Calculated properties

Formula & Symmetry & Case & Method & Remark & Result \\
\hline
added Pd atom in a-Ru46W28N26 & - & starting positions at the largest voids, after relaxation, mean over sites & r²SCAN & a learned potential made the glass & atoms-in-molecules (AIM) charge on Pd at the saddle of the easiest diffusion jump -0.20 e; Bader atomic volume of Pd at the saddle point of the lowest-barrier jump 16.9 Å³; on-site magnetic moment of palladium at the saddle point of the lowest-activation-energy hop 0 μ_B; first-neighbor distance of Pd at the saddle of the hop with the lowest activation energy 2.35 Å \\
adsorbate-free Pd(111) & - & surface Pd atom (bonded to 9 Pd, and to Hf of the adsorbate; level with the adsorbate-free surface's top heavy atom; one of 3 alike) beside intact adsorbed HfCl4, adsorbed at a surface density of 0.95 × 10¹⁴ per cm² & r²SCAN on r²SCAN+rVV10 geometries & - & Pd Bader charge (ground state) -0.14 e; Bader atomic charge q(Pd) in the core-hole final state, hole charge counted 0.09 e \\
HfC & Fm-3m & Pd on Hf's site & r²SCAN & - & Bader charge on Pd 0.45 e; Pd site moment, m(Pd) 0 μ_B; relaxation volume -2.7 Å³; d_min(Pd-C) 2.33 Å \\
cubic columbium & Im-3m & interstitial Pd (Pd_i) & r²SCAN & - & Bader charge on Pd -1.42 e; Pd site moment, m(Pd) 0 μ_B; relaxation volume 24.3 Å³; d_min(Pd-Nb) 2.36 Å \\
cubic ruthenium monosilicide & Pm-3m & Pd diffusing by the vacancy mechanism, on the Ru sublattice, in a pair with one Ru vacancy & r²SCAN & - & Bader charge of Pd in the lowest-energy configuration -0.72 e; magnetic moment of the palladium atom in the minimum-energy configuration 0 μ_B; ground-state relaxation volume -1.9 Å³; nearest palladium-silicon separation in the lowest-energy state 2.57 Å; nearest palladium-ruthenium separation in the lowest-energy state 2.88 Å \\